Calculated properties

## ZnV2O6 (space group Amm2, No. 38)
LDA+U results
average high-frequency dielectric constant: 3.853
n_avg (long-wavelength limit, mean over directions): 1.963

## Y2BiSbS6 (space group Pm)
PBEsol results
remark: doubtful
average high-frequency dielectric constant: 10.64
n_avg (long-wavelength limit, mean over directions): 3.262